Simulation summary

Q: What does LAK give for PdAuAg2 [P-3m1]?
A: The D(E) averaged from about 0.2 eV below to about 0.2 eV above E_F is 0.279 states/eV per atom and the mean Fermi speed is 8.614 10⁵ m/s.

Task: estimate the HSE03 result for alpha′-Ag3In.
Answer: D(E) averaged from about 0.2 eV below to about 0.2 eV above E_F 0.267 states/eV per atom and mean Fermi speed 13.85 10⁵ m/s

Task: estimate the r2SCAN meta-GGA result for BaAu [Pnma].
Answer: D(E) averaged from about 0.2 eV below to about 0.2 eV above E_F 0.632 states/eV per atom

Task: estimate the DFT-LDA result for Ge2S2SeTe [Cm] (in the Sn2S2SeTe lattice).
Answer: D(E) averaged from about 0.2 eV below to about 0.2 eV above E_F 0.194 states/eV per atom